{"compound": "added Rh atom in a-Al₂SiO₅", "system": "E_F at midgap", "method": "HSE06 on r2SCAN geometries", "remark": "not checked against measurements; a learned potential made the glass", "q of the most stable charge state [e]": 1}
{"compound": "Ge_P-doped InAlP₂ (P-4m2) at 6.25% site fraction, 1.4×10²¹ Ge/cm³", "system": "ordered alloy, periodic dopants in charge state q = 0, undoped lattice parameters from r2SCAN, w/o SOC", "method": "LAK on r2SCAN geometries", "remark": "not checked against measurements", "calculated host bandgap before doping [eV]": 2.325}
{"compound": "polar orthorhombic Pca21 phase of ZrO₂ codoped with nitrogen on 3.12% and chlorine on 3.12% of the anion sites", "system": "fully relaxed Zr₃₂O₆₀N₂Cl₂ supercell", "method": "PBEsol", "remark": "not checked against measurements", "bulk modulus (Voigt–Reuss–Hill average) [GPa]": 198, "G_H [GPa]": 98}
{"compound": "amorphous Ga-Zn oxide (Ga:Zn = 2:1)", "system": "metal atom (of those within 4 Å) whose 1s level changes most at interstitial H (charge +1)", "method": "LAK on r2SCAN geometries", "remark": "such values missed their lab check; a learned potential made the glass; some sites include a lasting rearrangement of the glass", "max abs(C_Q) of ⁷¹Ga for 19 sites with Ga as that atom [MHz]": 32.8, "1σ spread of the ⁷¹Ga NQCC (C_Q, absolute value) across 19 Ga-occupied sites [MHz]": 6.4, "mean ⁷¹Ga quadrupolar coupling strength C_Q (magnitude) over 14 sites bonded to 4 O [MHz]": 18.3, "mean ⁷¹Ga quadrupolar coupling strength C_Q (magnitude) over 4 sites bonded to 5 O [MHz]": 18.2}
{"compound": "gaseous BF3(py)", "system": "name: trifluoro(pyridine)boron", "method": "G0W0@ωB97X-D3(BJ)//ωB97X-D3(BJ)", "remark": "not checked against measurements", "BE of occupied level 17 (levels counted from the highest, degeneracies grouped) [eV]": 22.0, "BE of occupied level 18 (levels counted from the highest, degeneracies grouped) [eV]": 25.6, "BE of occupied level 19 (levels counted from the highest, degeneracies grouped) [eV]": 26.6, "BE of occupied level 20 (levels counted from the highest, degeneracies grouped) [eV]": 30.9, "BE of occupied level 21 (levels counted from the highest, degeneracies grouped) [eV]": 35.7, "BE of occupied level 22 (levels counted from the highest, degeneracies grouped) [eV]": 36.8}
{"compound": "monoclinic ZrO2", "space_group": "P21/c", "system": "Pd on Zr's site, net spin 1 μB at charge -1 and 0 μB at charge -2, in a metastable form at charge -2", "method": "r2SCAN", "remark": "a lower electronic state was found; such energies were too low in their lab check", "E_em for electron capture at q = -1 (vertical, if radiative) [eV]": 0.56, "vertical optical ionization energy, electron to the conduction band, initial charge state -2 [eV]": 2.40}
{"compound": "bare Al(111) surface", "system": "one impact of a neutral 25 eV Ar atom, at normal incidence, aiming point 0.1 Å from the highest Al atom, line of incidence 0.10 Å from surface Al and 1.54 Å from Al at a depth of 2.5 Å, substrate at 0 K, when the force on the projectile peaks", "method": "RPBE on r2SCAN geometries", "remark": "not checked against measurements; one trajectory, not a mean", "potential energy referenced to the undisturbed surface and a distant projectile [eV]": 11.99}
{"compound": "dried amorphous SiO2, with strained, exposed Si and 1.4 free OH per nm²", "system": "O atom (bonded to C and Si; one of 2 alike) of intact adsorbed SiPh(OMe)3, coverage 0.69 per nm²", "method": "PBEsol ΔSCF on r2SCAN+rVV10 geometries", "remark": "not checked against measurements; one small patch, and a learned potential made the glass; the surface is metastable, as it has a lower form; at best metastable, as a reacted form is lower", "core-level O 1s binding-energy shift (relative to O bonded to C and Si in gaseous SiPh(OMe)3) [eV]": 0.97}
{"compound": "reaction Co(acac)3* → Co(CH3C(O)CHC(CH2)O)(acac)2* + H* on Co/Si-terminated CoSi(100) precovered with 2.6 CH3 per nm²", "system": "1.56 nm² cell, acac: acetylacetonate", "method": "RPBE//rev-vdW-DF2", "ΔΔE_TS (covered − clean, each vs. gas phase) [eV]": 0.61}
{"compound": "the aqueous cleavage of the Si-N bond of Si(OSi(OH)3)(OH)2-NHSiH3 (a cluster model of nitride with silica on it) by H3PO4 with H3O⁺", "system": "3 further explicit waters, etchant at 1 mol/L, its parts already together, associative path", "method": "ωB97M-V/C-PCM//B3LYP-D4", "remark": "this method missed its lab check; the change with temperature is unreliable; ωB97M-V's Si-N barriers are far below those from measured etch rates", "log10 of the Eyring rate constant per bond (s⁻¹) at 80 °C and 1 M preassociated etchant": 6.3, "log10 of the Eyring rate constant per bond (s⁻¹) at 160 °C and 1 M preassociated etchant": 5.1}
{"compound": "Rh(CH₂CHCH₂)(CO)₂* dissociation into Rh(CO)₂* and CH₂CHCH₂* on Rh(211) with 7.5 preadsorbed CO per nm²", "system": "slab cell with a surface area of 1.07 nm²", "method": "optB88-vdW//rev-vdW-DF2", "remark": "the same calculation in rev-vdW-DF2 missed its lab check on clean surfaces' barriers; the layer rearranges into a higher form than its reference, and a lower one may exist", "E_a from the adsorbed reactant [eV]": 0.75, "energy of the activated complex relative to the reactant in the gas phase [eV]": -1.65}
{"compound": "otherwise H-terminated Si(111)", "system": "band of the antisymmetric deformation of SiH3 bonded to Si (2 modes per cell) at the reacting site after the step Si2H6(g) → Si2H5* + H* (at two neighbouring top atoms (bare Si and bare Si)), 1.2 nm² per periodic cell", "method": "rev-vdW-DF2", "remark": "the product may have lower forms", "intensity-weighted mean harmonic frequency [cm⁻¹]": 912}
{"compound": "slab model of the orthorhombic Pca21 Hf₀.₅Zr₀.₅O₂ (101) surface (free-standing, 8 cation layers)", "system": "polar axis: c, ordering: alternate Hf and Zr planes, adsorbate loading per face: 1 NH₃ per 37 Å²", "method": "r2SCAN+rVV10", "remark": "the same calculation in HSE06 missed its lab check; it may have no barrier to the lower form; sensitive to the arrangement of H; only metastable; the k-mesh can miss a band edge", "ionization energy from the bulk VBM at the positive polar surface [eV]": 5.54, "ionisation energy I from bulk E_v at the surface with negative bound charge [eV]": 7.43}
{"compound": "hydroxylated monoclinic HfO2(-111), with 2.3 terminal OH and 2.3 bridging OH per nm²", "system": "reaction Co(CO)3(NO) → Co(CO)2(NO)* + CO (neutral ligand's displacement), 1.31 nm² cell", "method": "ωB97M-V//r2SCAN+rVV10", "remark": "not checked against measurements; a higher saddle may lie on the way; a more strongly bound state lies off this path; its electronic state is in doubt", "activation energy from the adsorbed state [eV]": 0.69, "overall energy barrier including desorption (largest rise from any state to a later one) [eV]": 0.72}
{"compound": "(111) crystal plane of beta-phase PbF₂, as a surface", "system": "reaction Pb* + F* + HI(g) → PbI* + HF(g) at a top Pb atom (originally bonded to 7 F), 1.35 nm² slab cell", "method": "r2SCAN+rVV10", "remark": "not checked against measurements; may include a rearrangement of the surface", "ligand-uptake reaction energy [eV]": -0.75}
{"compound": "amorphous Si₄₀O₇₀ cell representing SiOₓ at x = 1.75", "system": "reaction Si-O + HCl → Si-Cl + H-O of one molecule with one Si-O bond, a 1.62 Å bond chosen as representative, in a 156° Si–O–Si bridge, with 3 O and 1 Si on the attacked Si and 2 Si on the leaving O", "method": "transition-state theory on r2SCAN+rVV10", "remark": "not checked against measurements; the glass is a bond-switching model; rough, as the saddle's unstable mode wasn't resolved; no tunnelling or back reaction", "log₁₀ A (pre-exponential factor A in s⁻¹, with zero-point correction, 25 °C)": 12.9, "common logarithm of the rate constant in s⁻¹ at T = 400 °C, given a molecule neighboring the bond": 3.3, "log10 of the number of reactions per bond per second at 400 °C when equilibrated with the gas at 1 bar": -11.3, "log₁₀ A (pre-exponential factor A in s⁻¹, with zero-point correction, 400 °C)": 12.6, "common logarithm of the rate constant in s⁻¹ at T = 900 °C, given a molecule neighboring the bond": 7.1, "log10 of the number of reactions per bond per second at 900 °C when equilibrated with the gas at 1 bar": -4.3}
{"compound": "gaseous TaO(OMe)", "system": "name: methoxooxotantalum", "method": "binary-encounter-Bethe (BEB) theory on G0W0 levels//ωB97X-D3(BJ)", "remark": "not checked against measurements; spin-contaminated", "peak value of the total electron ionisation cross-section Q_ion [Å²]": 11.8, "position of the maximum in the electron ionisation cross-section [eV]": 74}
{"compound": "amorphous In-Ga-Zn oxide (In:Ga:Zn = 3:1:1)", "system": "O atom (bonded to 3 In and 1 Zn; 3.13 Å from the defect) at an O vacancy with one H 2.9 Å away (charge -1; as H on metal; the missing O was bonded to 2 In, 1 Ga and 1 Zn; the metals nearest to the vacant site are In at 1.4 Å, Ga at 1.7 Å, In at 2.5 Å, Zn at 2.5 Å and In at 3.6 Å)", "method": "r2SCAN", "remark": "such values missed their lab check; a learned potential made the glass; metals trap two of the electrons, and in HSE06 such forms are almost never as stable as charge +1", "¹⁷O C_Q [MHz]": 2.53, "EFG tensor asymmetry": 0.81}
{"compound": "antipolar orthorhombic (Pbca) Hf0.5Zr0.5O2 with Sc on 6.25% of the cation sites and Cl on 3.12% of the anion sites", "system": "stress-free, one quasi-random Hf15Zr15Sc2O62Cl2 cell", "method": "HSE06 on r2SCAN+rVV10 geometries", "remark": "not checked against measurements", "HOMO energy relative to the polar Pca2_1 phase, anion-aligned [eV]": -0.06, "conduction-band offset relative to the polar Pca21 phase (anion-aligned) [eV]": -0.07}
{"compound": "AlH(N(CH₃)₂)2 adsorbed on Al-terminated NiAl(100)", "method": "rev-vdW-DF2", "remark": "this method missed its lab check on binding energies", "harmonic free energy of adsorption at 10 Pa and 200 °C [eV]": -1.87, "harmonic free energy of adsorption at 10 Pa and 300 °C [eV]": -1.55, "harmonic free energy of adsorption at 10 Pa and 400 °C [eV]": -1.23}
{"compound": "bare Ti(0001)", "system": "ordered monolayer of the carboxylic acid C9H18O2 (R-COOH → RCOO* + ½ H2, R = octyl), 3.85 molecules per nm², 2 per cell", "method": "r2SCAN+rVV10 on rev-vdW-DF2 geometries", "remark": "not checked against measurements; r2SCAN+rVV10's magnetism here may be an artefact", "work function Φ of the uncoated substrate [eV]": 4.62}
{"compound": "bilayer of MoSiGeN4 (N-Si-N-Mo-N-Ge-N from the bottom) on MoSi2N4 in AbBcBbA AbBcBbA stacking", "system": "registry given bottom first, anions in caps, strained to a shared lattice constant a", "method": "HSE06-D3(BJ) on r2SCAN+rVV10 geometries", "remark": "not checked against measurements", "electrostatic potential difference (vacuum above minus vacuum below) [mV]": -586.5}
{"compound": "alpha-Al₂O₃", "space_group": "R3̄c, no. 167", "system": "Si_Al–Si_Al center, ground-state structure at each charge state q", "method": "DD-r2SCAN", "remark": "the pair may not be bound; not checked against measurements", "charge-state transition level (2−/2+) referenced to the VBM [eV]": 7.78, "pressure coefficient of the (+2/-2) charge transition level with respect to the valence band edge [meV/GPa]": 39, "pressure dependence of the (+2/-2) level depth below E_C, d(E_C − E_T)/dP [meV/GPa]": 11}
{"compound": "excess nitrogen atom in a-TiN", "system": "one cell, migration-limiting saddle on the easiest endless route, neighbours N 1.40 Å, Ti 2.01 Å, Ti 2.04 Å, Ti 2.54 Å, zero-point energy not included", "method": "RPBE on rescaled r2SCAN geometries", "remark": "not checked against measurements; exchange with the host's own atoms wasn't searched, and may be easier; for H in metallic glasses such barriers are mostly above the measured ones; a learned potential made the glass", "per-atom activation energy of the permeation coefficient with N₂ gas as the reference state [eV]": 1.93, "diffusion activation energy E_D [eV]": 3.45}